Calculated properties

Formula & Symmetry & Method & Result \\
\hline
hexagonal vanadium monosulfide & P6_3/mmc & r2SCAN & shear modulus 66 GPa; Young's modulus 162 GPa \\
monoclinic calcium platinum aluminum oxide Ca3PtAl8O16 & Cm & r2SCAN & volume 10.4 Å³/atom \\